Computed values

formula	symmetry	system	method	remark	result
O vacancy near the interface of orthorhombic Hf₀.₅Zr₀.₅O₂(100) on amorphous SiO₂	-	a-SiO₂ side, 5.8 Å from interface 2, site with 2 Si nearest neighbors	TASK	one site in one model; shallow levels aren't counted	lowest-energy charge state with the Fermi level at the valence-band maximum of orthorhombic Hf₀.₅Zr₀.₅O₂ 2 e; most stable charge state for EF at the conduction band minimum of orthorhombic Hf₀.₅Zr₀.₅O₂ 0.00 e
bare Ru(0001)	-	ordered monolayer of the carboxylic acid C12H24O2 (R-COOH → RCOO* + ½ H2, R = undecyl), 4.54 molecules per nm², 2 per cell	optB88-vdW on rev-vdW-DF2 geometries	this kind of calculation missed its lab check; such changes were mostly too negative; noisy by about 0.05 eV	work function shift ΔΦ on coating -1.51 eV
surface reaction Hf(NH)I_ads → Hf(NH)_ads + I_ads on HfN(100), Hf/N termination	-	-	RPBE//rev-vdW-DF2	the program warned about an electronic state; close to its periodic image, so may depend on the cell's size	transition-state energy relative to the adsorbed reactant 0.81 eV
gaseous CHBr	-	name: bromomethylene	r2SCAN-D4//ωB97X-D3(BJ)	not checked against measurements; a ground state's spin is unsure	vertical electron affinity (VEA) 1.22 eV; EA (adiabatic) 1.53 eV
aqueous [Sb(C4H4O6)(OH)(H2O)]	-	seesaw, singlet, ligand bound by 1 alcohol O and 1 carboxyl O, protonated at alcohol O and carboxyl O; ligand, in any protonation state: L-tartrate	B3LYP-D4/C-PCM with no outer waters	-	bond length from Sb to the ligand's alcohol O 2.046 Å; Sb–O coordination distance for the bound carboxyl group 2.110 angstrom; Sb–OH bond length 2.020 angstrom; Sb–O(H2O) bond length 2.526 angstrom
hydroxylated (-111) surface of monoclinic HfO₂ with 2.3 terminal and 2.3 bridging OH groups per nm²	-	Hf atom (in C6H18HfN3; bonded to 3 N, and to 2 O of the surface) of reacted Hf(NMe2)4 (split into C6H18HfN3 (on Hf and O) and C2H7N (with H from the slab, with no bond to the surface)), θ = 0.76 nm⁻²	r2SCAN ΔSCF on r2SCAN+rVV10 geometries	its lab check passed, but had no case like this; other products may be lower; less sure for a transition metal in a compound	Hf 4f7/2 relative binding energy (substrate line set to zero) -0.74 eV; Hf 4f7/2 initial-state shift vs. the substrate line -0.73 eV; Hf 4f7/2 XPS shift due to final-state effects, measured from the substrate's own peak -0.01 eV
a-InGaZnO₄ (low density, 5.53 g/cc)	-	O atom (bonded to 3 In; to 4 In without the defect; 3.29 Å from the defect) at an O vacancy holding two H (charge 0; as two H on metals; the missing O was bonded to 2 In and 2 Zn; nearest metals In at 2.0 Å, Zn at 2.2 Å, In at 2.3 Å, Zn at 2.5 Å and Zn at 3.5 Å)	HSE06 on r2SCAN geometries	such values missed their lab check; a learned potential made the glass	¹⁷O NMR quadrupolar coupling parameter C_Q 4.54 MHz
F on O's site in amorphous In-Ga-Zn oxide (In:Ga:Zn = 1:3:2)	-	at an O site originally bonded to Ga at 1.85 Å, In at 2.06 Å, In at 2.12 Å, Zn at 2.47 Å	HISS	a learned potential made the glass; not checked against measurements; one site in one model; the ion has left its site, so it's more like an interstitial near a neutral vacancy	(+1/-1) charge transition level below the CBM -0.10 eV
4H-SiC	P63mc	N on C's site next to a vacancy of C, 4H polytype, charge 0, spin 1/2, on the hexagonal site of C and the quasi-cubic site of C, about Cs symmetry, nucleus: Si with 4 C at 1.87 to 1.90 Å, 3.06 Å from the atom with the most spin, mean of 2 alike	DD-PBE0 on HSE06 geometries	-	∫(ρ↑ − ρ↓) dV over the atom's Voronoi cell 0.012 electrons
amorphous SiO₂ surface at a coverage of 4.1 OH per nm²	-	F atom (bonded to Hf; one of 4 alike) of intact adsorbed HfF4, θ = 0.69 nm⁻²	HSE06 ΔSCF on r2SCAN+rVV10 geometries	not checked against measurements; one small patch, and a learned potential made the glass; the surface is metastable, as it has a lower form	chemical shift ΔEb of the fluorine 1s binding energy relative to fluorine bonded to hafnium in HfF₄ vapour -2.06 eV
substitutional N on the O site in amorphous In-Ga-O (In:Ga = 1:1)	-	oxygen position formerly bound to one gallium (1.83 Å) and two indium atoms (2.09, 2.10 Å)	HSE06	a learned potential made the glass; not checked against measurements, and a related check on crystals missed; a single hole may be bound too weakly; one site in one model; includes a lasting rearrangement of the glass	(+1/0) charge transition level below the CBM 1.91 eV; (+1/0) charge transition level above the VBM 0.59 eV
wurtzite-type GaN with beryllium substituted on 8.33% and titanium on 8.33% of the cation sites	-	zero external stress, random alloy modelled by one Ga₄₀Be₄Ti₄N₄₈ SQS	LDA	not checked against measurements	lattice constant a 3.136 angstrom; c lattice parameter 5.086 angstrom
a-Si₃N₄ slab terminated by NH₂ (4.3 nm⁻²) and NH (4.3 nm⁻²)	-	reaction N-[C3H7Cl2Si]* + HfCl4 → N-HfCl3* + [C3H7Cl2Si]Cl at a full inhibitor layer of trichloro(propyl)silane (bound by Si(nPr)Cl3 + H* → SiC3H7Cl2* + HCl; 2.6 per nm²), less one molecule per cell,, A = 1.16 nm², P = 10 Pa	transition-state theory on optB88-vdW//r2SCAN+rVV10	not checked against measurements; an unconfirmed saddle; its edge-sharing tetrahedra may be unusually reactive; one patch of a glass that a learned potential made; the slab has a lower form; with estimated vibrations	log10 of the site-normalised net rate (s⁻¹) at 150 °C, parallel reactions not considered -13.7; log10 of the site-normalised net rate (s⁻¹) at 250 °C, parallel reactions not considered -11.4; log10 of the site-normalised net rate (s⁻¹) at 350 °C, parallel reactions not considered -9.9
interstitial O atom in the vicinity of the a-Al₂O₃/a-InGa₃Zn₂O₈ interface	-	z = 1.6 Å into a-InGa₃Zn₂O₈ (z = 0 at interface 2), nearest bonded atoms 1 O at q = +2, 2 Ga and 1 Zn at q = -2	TASK	one site in one model; includes a wider rearrangement of the stack; not converged with the cell's size; the same calculation in HSE06 missed its lab check	effective correlation energy U_eff at charge state +1 0.17 eV
otherwise H-terminated Si(110)	-	reaction NH3(g) → NH2* + H* (dissociative adsorption) at two bonded surface atoms (bare Si and bare Si), lateral cell area of 1.25 nm²	transition-state theory on RPBE//r2SCAN+rVV10	r2SCAN+rVV10 missed its lab check on barriers	decadic logarithm of the rate per available site in 1/s, from the gas phase over the barrier, at 1 Torr and 400 °C 2.0; decadic logarithm of the rate per available site in 1/s, from the gas phase over the barrier, at 1 Torr and 600 °C 2.0; decadic logarithm of the rate per available site in 1/s, from the gas phase over the barrier, at 1 Torr and 800 °C 2.1; decadic logarithm of the rate per available site in 1/s, from the gas phase over the barrier, at 1 Torr and 1000 °C 2.2; log10 of the rate constant in s⁻¹ from the adsorbed state at 400 °C 6.7; log10 of the rate constant in s⁻¹ from the adsorbed state at 600 °C 8.1
gas-phase reaction Y(EtCp)3 + HF → Y(EtCp)2F + EtCpH	-	-	ωB97M(2)//PBE0-D3(BJ)	not checked against measurements; the reactants first form a complex; the barrier from the reactants' complex may be much higher	ΔH‡ (298 K), one step, relative to separated reactants -22.8 kJ mol⁻¹
SiBr(a) → Br(a) + Si(a) on the TaSi₂(10-12) surface terminated by Si	-	-	rev-vdW-DF2	the saddle has no imaginary mode on a rigid slab; an earlier saddle may be higher	Si-Br bond length in the transition state (breaking bond) 3.04 angstrom; net Bader charge of the adsorbate at the transition state -0.55 e; ΔE_ZPE‡ for the forward reaction -0.02 eV
SnO₂:W (P42/mnm, 2.08% of Sn sites, [W] = 5.7×10²⁰ cm⁻³)	-	neutral dopants in a periodic supercell, undoped r2SCAN lattice parameters, without SOC	r2SCAN	not checked against measurements; one dopant per cell can't show mixed charge states	no. of mobile electrons per dopant atom 1
cubic SrTiO₃	Pm-3m	cubic perovskite structure, relaxed shear deformation along [100] on (001)	r2SCAN	in r2SCAN the structure is unstable, or nearly so, even before it's strained	elastic strain energy per atom at a shear strain of 21% 205.9 meV/atom; elastic strain energy per atom at a shear strain of 24.5% 280.2 meV/atom; elastic strain energy per atom at a shear strain of 28% 362.7 meV/atom; elastic strain energy per atom at a shear strain of 31.5% 449.0 meV/atom; elastic strain energy per atom at a shear strain of 35% 534.0 meV/atom
interstitial chlorine in amorphous indium gallium oxide (In:Ga = 1:2)	-	charge -1, as a chloride ion, with Cl bonded to Ga at 2.50 Å, In at 2.85 Å, In at 2.87 Å	r2SCAN	a learned potential made the glass	highest harmonic vibrational frequency of the defect atoms (host fixed) 246 cm^-1; AIM charge q(Cl) of that atom -0.72 e
gas-phase dissociative electron attachment e⁻ + SnMe(CF3) → SnMe⁻ + CF3	-	-	CCSD(T)//ωB97X-D3(BJ)	not checked against measurements	thermochemical threshold Eth(0 K) 1.58 eV
ZrO₂(-111) (monoclinic, hydroxylated, bridging OH at 4.5 nm⁻²)	-	surface O atom (bonded to 2 H and Zr; donating an H bond to O, donating an H bond to S; 0.6 Å above the adsorbate-free surface's top heavy atom) beside reacted H2S (split into SH (on Zr) and H (on O)), θ = 0.75 nm⁻²	r2SCAN ΔSCF on r2SCAN+rVV10 geometries	its lab check passed, but had no case like this; other products may be lower	O 1s XPS peak position on a binding-energy scale zeroed at the adsorbate-free surface's vacuum level and calibrated with one measured line 537.83 eV; O 1s relative binding energy (substrate line set to zero) 3.17 eV; O 1s initial-state shift vs. the substrate line 1.28 eV; O 1s XPS shift due to final-state effects, measured from the substrate's own peak 1.89 eV
gas-phase dissociative electron attachment e⁻ + AlHMe2 → AlHMe⁻ + CH3	-	-	r2SCAN-D4//ωB97X-D3(BJ)	not checked against measurements	thermochemical threshold Eth(0 K) 2.47 eV
the (11-23)[1-100] symmetric tilt grain boundary in hcp Ti	-	-	r2SCAN	not checked against measurements; r2SCAN puts another bulk phase lower; may depend on the cell's size; the boundary is a wide layer	W_sep (to plain, relaxed crystal faces) 3.61 J/m²
adatom on Pt(111)	-	reaction PtCl2(NH3)2* → PtCl2(NH3)2(g) at the added Pt atom (originally bonded to 3 Pt), A = 1.67 nm² per surface cell	RPBE//r2SCAN+rVV10	not checked against measurements; a state may be metastable; its electronic state is in doubt; r2SCAN+rVV10's magnetism here may be an artefact	desorption energy of the etching product 0.44 eV
Si in place of one Rh atom 0.8 Å below the Si-terminated MnP-type RhSi(011) surface	-	unit cell with b < a < c	r2SCAN+rVV10 on rescaled rev-vdW-DF2 geometries	the same calculation in rev-vdW-DF2 missed its lab check on pure metals; metastable, as a structure with a displaced host atom lies lower	ΔE_sub (Si from Si(s), Rh to Rh(s)) 2.04 eV
a-Al₂O₃ with a surface OH coverage of 7.2 per nm²	-	reaction [C6H5O]* + MoO2Cl2 → Cl* + [C6H5O]MoO2Cl at a full inhibitor layer of phenol (bound by phenol + OH* → C6H5O* + H2O; 3.6 per nm²), less one molecule per cell,, A = 1.11 nm², P = 10 Pa	transition-state theory on r2SCAN+rVV10	not checked against measurements; from a constrained structure, not a true saddle; one patch of a glass that a learned potential made; the slab has a lower form; the top may be a constrained point on the way into the layer; with estimated vibrations	base-10 logarithm of the Arrhenius A factor for reaction from the adsorbed precursor state in s⁻¹ at 400 °C 13.2; log k (base 10, k in s⁻¹) for the surface reaction from the adsorbed state at 400 °C 5.0
single Mo adatom at an A step (with a square microfacet) of Cu(111)	-	-	r2SCAN+rVV10	this method missed its lab check on metal adatoms; one such structure, met by chance	E_ads (free-atom reference) after it has entered or rearranged the surface -3.535 eV
p(2×1)-O/Mo(110) (0.5 ML, threefold hollow)	-	C atom (in C2H6N; bonded to 3 H and N; C-N 1.47 Å) of reacted Ta(NMe2)5 (split into C8H24N4Ta (on Mo and O) and C2H6N (on Mo)), θ = 0.89 nm⁻²	r2SCAN+rVV10	other products may be lower	min. C-H bond distance 1.09 angstrom; max. C-H bond distance 1.10 angstrom; height h above the top non-H atom of the adsorbate-free slab 1.8 angstrom
F-covered Al(110) at a coverage of 13.3 F atoms/nm², starting from the clean surface	-	reaction F(g) → F(surface), A = 0.90 nm² per surface cell	RPBE//r2SCAN+rVV10	r2SCAN+rVV10 missed its lab check; a rebuilt layer, which a real surface needn't reach	mean differential reaction energy over the range from zero to this coverage -5.23 eV
free pair of neutral selenium and tantalum atoms	-	pair energy minus the sum of the isolated-atom energies, lowest state found	scalar-relativistic LDA	not checked against measurements	interatomic potential energy U(r) at r = 0.35 Å 8504.2 eV; interatomic potential energy U(r) at r = 0.4 Å 5776.9 eV; interatomic potential energy U(r) at r = 0.45 Å 4062.1 eV; interatomic potential energy U(r) at r = 0.5 Å 2919.6 eV; interatomic potential energy U(r) at r = 0.6 Å 1531.1 eV; interatomic potential energy U(r) at r = 0.7 Å 843.0 eV
acid dissociation [TeO(OH)₂(H₂O)] ⇌ [TeO₂(OH)]⁻ + H₂O + H⁺ in aqueous solution	-	-	ωB97M-V/SMD//B3LYP-D4 with no outer waters and a literature proton hydration energy	this method missed its lab check; the method's mean absolute error on like measurements is 4.1 log units	acid dissociation exponent at 25 °C 6.8; standard molar Gibbs energy of reaction at 25 °C 38.7 kJ mol⁻¹